Simulation summary

r²SCAN+rVV10 run on BaSrMgSe3 in Pnma, for T = 600 K finished: frequency below which phonons contribute 50% of κ_L = 40 1/cm, frequency below which phonons contribute 90% of κ_L = 102 1/cm
r²SCAN+U run on Sr2FeTaO6 in P21/c, for T = 300 K finished: frequency below which phonons contribute 50% of κ_L = 93 1/cm, frequency below which phonons contribute 90% of κ_L = 336 1/cm